Calculated properties

HfCuGa2 in P4/mmm
functional: r2SCAN
mass density: 10.14 g cm⁻³
mean distance to the closest neighbouring atom: 2.797 Å
unit-cell parameter a: 3.993 Å
cell parameter along the c axis: 3.919 Å
⟨d⟩ from the Hf site to its 12 NNs: 2.806 Å

CdZnHg2Se3Te in Cm
functional: r2SCAN
mass density: 6.738 g cm⁻³
mean distance to the closest neighbouring atom: 2.592 Å
unit-cell parameter a: 16.17 Å
lattice constant b: 4.326 Å
cell parameter along the c axis: 7.497 Å
cell angle beta (conventional cell): 117.5 deg